Simulation summary

1. Al2SnO5 (Cmcm): r2SCAN calculated minimum direct band gap 4.14 eV, calculated E_gap with SO coupling 4.06 eV
2. MoTeO6 (No. 148), temp. 300 K: r2SCAN a-axis lattice thermal conductivity of a single 100 nm grain 12 W/(m·K), single-grain lattice thermal conductivity κl (b axis, 100 nm grain) 12 W/(m·K), κL ∥ c (within one 100 nm grain) 16 W/(m·K)
3. CsPHSe3 (No. 12): r²SCAN+rVV10 energy above the hull (EAH) 0.0 meV per atom, energy of cohesion 3.03 eV per atom, ρ_calc 4.09 g/cm3
4. cubic perovskite SrSnO3: r2SCAN (remark: has imaginary modes) phonon ω_min (imaginary modes negative) -169 cm^-1, largest phonon frequency in the Brillouin zone 831 cm^-1, ωLO,max at Γ 796 cm^-1